With DD-PBE0 on HSE06 geometries, we obtain for In_Si in 4H-carborundum (4H polytype, charge 0, spin 1/2, on the hexagonal site of Si, about C1 symmetry, nucleus: Si with 4 C at 1.85 to 1.89 Å, 1.85 Å from the atom with the most spin) a net spin within the atom's Voronoi cell of 0.002 electrons.
With transition-state theory on HSE06-D3(BJ)//r2SCAN+rVV10, we obtain for the reaction O-H* + MoO2Cl2 → O-MoO2Cl* + HCl at a full inhibitor layer of bis(dimethylamino)dimethylsilane (bound by SiMe2(NMe2)2 + H* → SiC4H12N* + C2H7N; 2.1 per nm²), less one molecule per cell, on a-SiO2 with a surface OH coverage of 4.1 per nm² (surface cell area 1.45 nm², p = 10 Pa) (remark: not checked against measurements; a higher saddle may lie on the way; an unconfirmed saddle; one patch of a glass that a learned potential made; the reference layer relaxed to a lower form; the slab has a lower form; with estimated vibrations) a k_B T² d ln k/dT for the reaction from the adsorbed state at 400 °C of 0.81 eV, a log10 k_fwd (k_fwd in s⁻¹, adsorbed reactant) at 400 °C of 7.1, a log10(k_rev/s⁻¹) at 400 °C of 11.5 and a log10 of the probability of reaction per gas-surface collision at 400 °C of -5.5.
With ωB97M-V//ωB97X-D3(BJ), we obtain for the gas-phase dissociative ionization e⁻ + Mo(OH) → Mo + OH⁺ + 2 e⁻ (remark: not checked against measurements) a reaction threshold energy from thermochemistry at 0 K of 16.59 eV.
Calculations on a B atom (bonded to 3 H, and to O of the surface) of intact adsorbed BH3 on hydroxylated α-Al2O3(0001) surface with 15.3 bridging OH groups per nm² (coverage = 0.73/nm2) with PBEsol ΔSCF on r2SCAN+rVV10 geometries (remark: not checked against measurements) yield a XPS chemical shift of B 1s vs. B bonded to 3 H in BH3(g) of -4.73 eV.
With HSE06, we obtain for RhZn13 in C2/m (r2SCAN-optimized geometry, lattice parameters a > b > c) a mean Fermi velocity v_F of 11.5 ×10⁵ m/s.
Calculations on an O atom (bonded to 4 Zn; 3.46 Å from the defect) at an O vacancy (charge +2; the missing O was bonded to 1 In and 3 Zn; nearest metals Zn at 1.7 Å, In at 2.0 Å, Zn at 2.6 Å, Zn at 3.1 Å and Zn at 3.2 Å) in amorphous ternary oxide containing indium and zinc in a mole ratio of 1 to 3 with r2SCAN (remark: such values missed their lab check; a learned potential made the glass) yield an oxygen-17 quadrupolar coupling C_Q of 1.53 MHz and a quadrupole asymmetry parameter η of 0.88.
Calculations on an O atom (bonded to 2 Ga and 1 Zn; 3.57 Å from the defect) at interstitial H (charge -1; as a hydroxyl; nearest metals Zn at 2.5 Å, Ga at 2.7 Å, Zn at 2.7 Å, In at 2.8 Å and Zn at 2.8 Å) in InGaZnO4 (amorphous) with r2SCAN (remark: such values missed their lab check; a learned potential made the glass; metals trap two of the electrons, and in HSE06 such forms are almost never as stable as charge +1; includes a lasting rearrangement of the glass) yield an oxygen-17 quadrupolar coupling C_Q of 4.74 MHz and a quadrupole asymmetry parameter η of 0.51.
With r2SCAN+rVV10, we obtain for wurtzite Al0.67Sc0.33N co-doped with Mg on 8.33% of cation sites and O on 8.33% of anion sites (cell and ions relaxed to zero stress, single Al28Sc16Mg4N44O4 SQS cell) an ECN of Al of 4.0, a mean bond length at Al sites of 1.905 Å, an ECN of Sc of 4.0, a mean bond length at Sc sites of 2.074 Å, an ECN of Mg of 3.9 and a mean bond length at Mg sites of 2.048 Å.
With HSE06 + one-dimensional multiphonon theory, we obtain for Lu_Hf in monoclinic hafnium(IV) oxide (net magnetization 1 μB (q = 0), 0 μB (q = -1)) (remark: the same atoms are lower as another defect; the host also self-traps holes; from an extrapolated curve; near or past the s-wave limit, so it only shows fast capture; such values missed their lab check badly, and real capture can be far faster) a hole-capture cross section of the -1 charge state at 300 K, direct multiphonon process of 2.7e-13 cm², a hole-capture cross section of the -1 charge state at 150 K, direct multiphonon process of 3e-13 cm², a hole-capture cross section of the -1 charge state at 450 K, direct multiphonon process of 2.5e-13 cm², a nonradiative hole capture coefficient at 300 K, direct multiphonon emission, for a centre initially in charge state -1 of 1.8e-06 cm³/s and a thermal activation energy of σ_p near 300 K, hole capture by the defect in charge state -1 of 0.00 eV.
Calculations on a single Al adatom at a B-type step on Al(111) with transition-state theory on r2SCAN+rVV10 (remark: this method missed its lab check on barriers) yield a hop frequency per pathway along the bottom of the step at 25 °C of 78000 s⁻¹, a hop frequency per pathway along the bottom of the step at 100 °C of 2.8e+06 s⁻¹, a hop frequency per pathway along the bottom of the step at 250 °C of 1.6e+08 s⁻¹ and a hop frequency per pathway along the bottom of the step at 400 °C of 1.5e+09 s⁻¹.
With r2SCAN+rVV10, we obtain for Si-doped polar orthorhombic ZrO2 (Pca2₁) with Si on 6.25% of cation sites ((111) film, -2% biaxial strain, Zr30Si2O64 SQS cell, single domain, axis 1 = long axis, axis 3 ∥ P (fluorite reference)) (remark: not checked against measurements; the polar phase is strongly distorted) an elastic stiffness constant C44 of 68 GPa, an elastic stiffness constant C55 of 31 GPa and an elastic stiffness constant C66 of 82 GPa.
With HSE06, we obtain for Zn_Si in sinoite (disilicon dinitride oxide) (lowest-energy configuration for each charge state) (remark: the supercell may bias an open shell's anisotropy; not checked against measurements) a slope of the defect formation energy versus biaxial strain in the (001) plane (tensile positive) for charge state 0 of -129 meV/% and a ∂E_form/∂ε for [100] uniaxial loading with free lateral relaxation, tensile strain positive, charge 0 of -79 meV/%.
Calculations on the gas-phase reaction OsCp2 → OsCp + Cp with a collision-limit estimate on ωB97M-V//PBE0-D3(BJ) (remark: not checked against measurements) yield an upper-bound log10 k(p→∞) at 200 °C, with k in s⁻¹ of -50.4, an upper-bound log10 k(p→∞) at 300 °C, with k in s⁻¹ of -37.8 and an upper-bound log10 k(p→∞) at 400 °C, with k in s⁻¹ of -28.9.
With harmonic transition-state theory on r2SCAN+rVV10//rev-vdW-DF2, we obtain for SiHN(CH3)2_ads → SiN(CH3)2_ads + H_ads on silicon-terminated Mo3Si(110) (remark: the same calculation in rev-vdW-DF2 missed its lab check on barriers) a log10 of the forward rate constant in s⁻¹ at 200 °C of 10.5, a log10 of the forward rate constant in s⁻¹ at 300 °C of 11.0 and a log10 of the forward rate constant in s⁻¹ at 400 °C of 11.4.
Calculations on the antipolar Pbca phase of HfO2 with 12.5% cation-site V and 6.25% anion-site N substitution (cell and ions relaxed to zero stress, single Hf28V4O60N4 SQS cell) with r2SCAN+rVV10 (remark: not checked against measurements) yield an energy relative to the polar o-phase (Pca2_1) of 12.9 meV per formula unit.
With scalar-relativistic Hartree-Fock, we obtain for an isolated pair of neutral Ne and Si atoms (lowest electronic state found, relative to the separate atoms) (remark: not checked against measurements) an E_int at R = 0.1 Å of 10484.2 eV, an E_int at R = 0.125 Å of 7368.2 eV, an E_int at R = 0.15 Å of 5451.9 eV, an E_int at R = 0.2 Å of 3263.1 eV, an E_int at R = 0.25 Å of 2073.4 eV and an E_int at R = 0.3 Å of 1372.5 eV.
With rev-vdW-DF2, we obtain for BHCl_ads on nickel (111) a net atoms-in-molecules (AIM) charge of the adsorbate of -0.11 e, a ΔΦ_ads at an area of 0.85 nm² per adsorbate of 0.04 eV and a highest harmonic wavenumber of the adsorbate of 1767 cm-1.
With r2SCAN, we obtain for hafnium(III) nitride in Fm-3m (shear plane (001), shear direction [110], remaining stresses zero) a Cauchy shear stress at 1.4% shear strain of 1.87 GPa, a Cauchy shear stress at 3.5% shear strain of 4.72 GPa, a Cauchy shear stress at 7% shear strain of 9.46 GPa, a Cauchy shear stress at 10.5% shear strain of 14.3 GPa, a Cauchy shear stress at 14% shear strain of 19.2 GPa and a Cauchy shear stress at 17.5% shear strain of 23.6 GPa.
Calculations on gaseous ZrHCl2 (name: dichlorohydridozirconium) with r2SCAN-D4//ωB97X-D3(BJ) (remark: not checked against measurements; a ground state's spin is unsure) yield an adiabatic electron affinity of 1.33 eV and a vertical detachment energy of the anion of 1.51 eV.
With RPBE//rev-vdW-DF2, we obtain for ring cleavage of surface-bound cyclo[CCHCH(O)CHCHCH] to give the open-chain species CHCCHCHCHCHO* on Ru(0001) a forward activation barrier from the adsorbed reactant of 0.84 eV.
Calculations on an ordered monolayer of the alkene C13H27N (Si-H* + R-CH=CH2 → Si-CH2CH2R*, R = 11-aminoundecyl) on (2×1) phase of H on Si(100) with all dimers doubly occupied (one H per dimer atom) (3.38 molecules/nm², 2 per cell) with rev-vdW-DF2 (remark: this kind of calculation missed its lab check; such changes were mostly too negative) yield a vacuum level shift ΔE_vac on coating, excluding band bending of -1.39 eV.
Calculations on the gas-phase reaction ScCl3 + N2H4 → Sc(NH2NH)Cl2 + HCl with CCSD(T)//ωB97X-D3(BJ) (remark: the same calculation in ωB97M-V missed its lab check on transition metals' reaction enthalpies) yield an enthalpy change from reactants to products at 298 K of 15.3 kJ/mol.
With rev-vdW-DF2, we obtain for H2O* + Cl* → HCl* + OH* on Al-terminated Al3Ti(110) (remark: this method missed its lab check; a lower minimum lies just before the saddle) an activation energy relative to the separately adsorbed reactants of 0.52 eV.
Calculations on the gas-phase reaction Si(CH3)3(OC(CH3)(CHC(CH3)(O))) → Hacac + Si(CH2)(CH3)2 (Hacac: acetylacetone (enol)) with transition-state theory on r2SCAN-D4//PBE0-D3(BJ) with Lindemann falloff (remark: the same calculation in ωB97M-V missed its lab check on main-group rates) yield a log10 k(T, p) in s⁻¹ for T = 300 °C, p = 100 Pa, bath gas N2 of -13.1.
Calculations on co-substituted Sc_Al–O_N pair at the 180° (10-10) DW in wurtzite-phase AlN (zigzag-type IDB*, q = +1, defect coordinates (0.333, 0.667, 0) and (0.667, 0.333, 0) referred to the non-polar parent structure, defect coverage of one per 93 Å² of wall, planar wall displacement) with HSE06 on r2SCAN+rVV10 geometries (remark: not checked against measurements; uncorrected for its images' field, which can attract the wall) yield an easier-direction activation barrier for a domain-wall step across the defect of 2.459 eV, a barrier to the wall stepping through the defect in the less favourable direction of 2.484 eV, an overall DW propagation barrier across the defect site (easier direction) of 3.184 eV and an overall energy barrier for the domain wall to pass the defect, harder direction of 3.251 eV.
Calculations on a Zn atom (neighbours O at 1.90, 1.97, 2.01 and 2.07 Å; nearest metal Ga at 2.74 Å; 2.32 Å from the defect) at interstitial H (charge 0; as H on metal; nearest metals Zn at 1.8 Å, Zn at 2.3 Å, Zn at 2.4 Å, Ga at 2.7 Å and Ga at 2.8 Å) in amorphous ternary oxide containing gallium and zinc in a mole ratio of 1 to 2 with HSE06 on r2SCAN geometries (remark: a learned potential made the glass; the structure isn't a minimum in HSE06; this form is never the stable one in HSE06) yield a l = 0 component of the spin population in the atom's PAW augmentation sphere of -0.003 electrons, a p-electron spin moment of the atom within its PAW sphere of -0.002 electrons and an atomic d spin population ρ_d within the PAW radius of 0.006 electrons.
With r2SCAN-D4//PBE0-D3(BJ), we obtain for the gas-phase reaction SiH3(vinyl) → SiH2 + C2H4 (remark: not checked against measurements) a single-step enthalpy barrier at 298 K of 253.1 kJ/mol.
Calculations on a C atom (in CH3; bonded to 3 H, and to Ir of the surface) of the adsorbed product of the step SiMe3* → SiMe2* + Me* (earlier: SiMe3(NMe2) dissociates at its bond to NMe2) on Ir(111) (clean surface) (coverage = 0.98/nm2) with PBEsol ΔSCF on r2SCAN+rVV10 geometries (remark: not checked against measurements; the product may have lower forms) yield a C 1s core-level shift vs. C bound to 3 H and Si in gas-phase DMATMS after adding the work function of the adsorbate-free surface of -1.16 eV.
With r2SCAN with semicore states, we obtain for an O atom (bonded to 3 In and 1 Zn at 1.96 to 2.59 Å) in amorphous In-Zn oxide (In:Zn = 1:1) (defect-free, quenched sample 2) (remark: such values missed their lab check; a learned potential made the glass; the sign means little, as η is near 1) an oxygen-17 quadrupolar coupling C_Q of 2.46 MHz.
Calculations on the reaction ZrCp(NMe2)3 → C11H22N3Zr* + H* (by C-H scission; ZrCp(NMe2)3 = (cyclopentadienyl)tris(dimethylamido)zirconium) at a full inhibitor layer of aniline (bound by aniline → C6H6N* + ½ H2; 2.0 per nm²) on bare W(110) slab (supercell area of 1.48 nm²) with rev-vdW-DF2//r2SCAN+rVV10 (remark: not checked against measurements; its electronic state is in doubt) yield a barrier height measured from the adsorbed state of 0.64 eV.
Calculations on the gas-phase dissociative electron attachment e⁻ + Hf(NHMe)(OMe)3 → Hf(OMe)3⁻ + NHMe with B2GP-PLYP-D3(BJ)//ωB97X-D3(BJ) (remark: not checked against measurements) yield a reaction threshold energy from thermochemistry at 0 K of 3.82 eV.
Calculations on aqueous [CdCl2(OH)(H2O)2]⁻ (trigonal bipyramidal, singlet) with ωB97M-V/SMD//B3LYP-D4 with no outer waters yield a Cd IAO atomic charge of 1.47 e, an average Cl ligand charge (IAO) of -0.84 e, a hydroxide ligand IAO charge of -0.85 e, a mean net charge per inner-sphere water molecule in the intrinsic atomic orbital basis of 0.03 e and a most positive IAO partial charge among the hydrogen atoms of 0.420 e.